First-principles data

| formula | symmetry | functional | mean electron mass [electron masses] |
|---|---|---|---|
| LaY3O6 | R3 | DFT-PBE | 0.57 |
| CdAlS2Cl | P2/m | DFT-PBE | 0.25 |